Calculated properties

Ag3Au2Zn (space group P4/mmm), with the lattice vectors of Mg3Au2Zn / r2SCAN meta-GGA / ρλ along the c-axis 10.22 10⁻¹⁶ Ω m²
Mg5Au (space group P4/mmm) / DFT (PBEsol) / room-temperature resistivity 7 μΩ-cm
ScAlN2 (space group R-3m), P = 10 GPa / PBE0 / calculated E_gap 2.6 eV
SrBeAsH (space group P3m1) / PBEsol+D3(BJ) / mean electronic dielectric constant ε_∞ 8.969 / mean long-wavelength refractive index 2.995
VNbN2 (space group Pmm2), on the lattice of TaNbN2 / r2SCAN+SOC / near-Fermi-level density of states (DOS, window half-width ≈ 0.2 eV) 0.107 states/eV per atom
TaFePtPd (space group I-4m2) / EAM (force field) (remark: doubtful: it relaxed to a cell whose proportions differ from the given one's by over 8%; without LO-TO splitting) / top zone-centre optical mode 214 cm⁻¹
Zn4S2SeTe (space group Pm), -1.6% uniaxial strain along [100] / DFT (PBEsol) (remark: without LO-TO splitting) / top zone-centre optical mode 319 cm⁻¹
Cs2SrCdCl6 (space group Fm-3m) / PBEsol+D3 / calculated E_gap 4.3 eV
AlBr2I (space group P-1), P = 2 GPa / Hartree-Fock / calculated direct band gap 11.37 eV
Au2ZnSiTe4 (space group I-4), with the lattice vectors of Ag2ZnSiTe4 / MS0 / calculated E_gap 0.0 eV
CaLa3 (space group P-6m2) / AM05 / atomic volume 36 Å^3/atom
Ga3BN2P2 (space group P-4m2) / r2SCAN meta-GGA / density 4.785 g/cc / ⟨d_NN⟩ 1.994 Å / a 3.358 Å / lattice constant c 9.536 Å / mean first-shell distance ⟨R⟩ for the Ga site 1.990 Å